Crystal; Space group; Case; Method; Remark; Result; experiment
B2 AgSc; Pm-3m; (110) surface, 14.4 Å film; WC; doubtful: it includes the strain energy of another functional's geometry; E_surf 1.3 J/m²; -
hexagonal close-packed Zr(0001) slab; -; 10.3 Å thick film; revPBE; -; density of states within about 0.2 eV of the Fermi energy 1.582 states/eV per atom; -
tin silicide (SnSi2); I4_1/amd; (100) slab, H-terminated 6.1 Å slab; RPBE; -; conduction band minimum below the vacuum level 3.4 eV; -
ordered W0.25Mo0.75N; P-6m2; neutral B at an interstitial site (B_i), 32-atom supercell, elemental reference states; vdW-DF; doubtful: it includes the strain energy of another functional's geometry; energy of formation 5.9 eV; -
4H-SnS2; P63mc; -; HSE06@PBE; -; calculated direct band gap 2.198 eV; SnS2 (CdI2 type (C6), P-3m1): smallest direct gap 2.88 eV (direct transition, optical absorption)
barium aluminum antimonide (Ba2AlSb); -; (010) surface slab, slab thickness of about 10 Å, indexed in the ordered cell, Sb atoms nearest the surface replaced with As; PBE; -; "mean distance to the closest neighbouring atom 3.092 Å; distance between the outermost atomic planes 8.050 Å; substituent–host nearest-neighbor distance in the film 2.686 Å"; -
LiMgPdSn-type RuFeCoSi(110) slab; -; 6.0 Å thick film; LDA; -; "density of states within about 0.2 eV of the Fermi energy 1.057 states/eV per atom; spin polarisation near the Fermi level -9.73 %; max. atomic spin moment m_s 2.710 μ_B"; -
ordered BeBr1.5Cl0.5; Cm; -; r2SCAN+rVV10; -; calculated VBM–CBM gap 6.1 eV; -
MoRu; P-6m2; -; PBE; -; "density of states within about 0.2 eV of the Fermi energy 0.924 states/eV per atom; mean Fermi velocity ⟨v_F⟩ 4.934 10⁵ m/s"; -
ordered Zr0.5Ti0.5O2; C2/m; -; PET-MAD-S 1.6 (machine-learned potential); -; cell volume per atom 13 Å³/atom; -
Rb2S3; Cmc21; (100) surface, 14.7 Å film; HSE06@PBE; -; calculated VBM–CBM gap 2.4 eV; -
ordered In0.5Al0.25Ga0.25P0.5As0.5; Fmm2; -; r2SCAN; -; "density ρ 4.624 g/cm^3; mean distance to the closest neighbouring atom 2.455 Å; cell parameter a 8.131 Å; unit cell dimension b 8.183 Å; c lattice constant 11.62 Å; avg. distance from Ga to its 4 NNs 2.436 Å"; -
WMoSSe3; P3m1; neutral S-on-W antisite, 24-atom cell; HSE06; -; calculated energy gap between occupied and unoccupied states 0.195 eV; -
ordered Hf0.5Zr0.5PI0.25Cl0.75; -; freestanding sheet; HSE06@PBE; doubtful: the step to a band edge, which was taken from another method's bands, may not hold here; ionization energy 6.0 eV; -
H6AlO4Cl; C2/c; -; PBEsol; -; "cell parameter a 8.646 Å; unit cell dimension b 13.21 Å; c lattice constant 5.144 Å"; -
ordered In0.75Ga0.25N; P6_3mc; -; HSE06@PBE; -; "calculated width of the largest electronic gap close to E_F 1.244 eV; calculated energy gap between occupied and unoccupied states 1.244 eV"; -
ordered PbS0.5Se0.5(11-20) slab; R-3m; 4.3 Å thick film; PBEsol; -; conduction band minimum below the vacuum level 3.1 eV; -
lithium copper indium selenide (LiCuIn2Se4); I-4; Ti dopant on an In site (Ti_In) (site 1 of 2), doped with 25% titanium; PBEsol; -; "cell parameter a 5.780 Å; c lattice constant 11.71 Å; average bond length at the dopant site (4 nearest neighbors) 2.458 Å; change in average atomic volume -1.796 %"; -
SnGeS4; I41/a; sheet, 1 layer; PBE+D3(BJ); -; conduction band minimum below the vacuum level 4.5 eV; -
lithium iron phosphide (LiFeP); P4/nmm; (100) slab, 3.6 Å thick film; rSCAN; doubtful; density of states within about 0.2 eV of the Fermi energy 0.766 states/eV per atom; -
ordered GeS0.5Se0.5; Pmc2_1; freestanding sheet, 3-layer slab; LDA; -; hole effective mass (harmonic mean over directions) 0.421 m0; -
zirconium platinum germanide (ZrPtGe); F-43m; (110) slab, 10.8 Å thick film; PBEsol; -; E_surf 2.1 J/m²; -
hafnium oxide (HfO2); Pca2_1; (100) slab, 5.2 Å thick film; PBEsol; -; conduction band minimum below the vacuum level 3.5 eV; HfO2 (phase not stated): electron affinity 2.5 eV
InGaS2; P63mc; sheet, 3 layers; HSE06+D3(BJ); -; calculated VBM–CBM gap 2.0 eV; -